## AgMgSn2Sr (I-4m2), +1.5% uniaxial strain parallel to [001]
GGA-PBEsol results
remark: without LO-TO splitting
highest Γ-point phonon frequency: 234 1/cm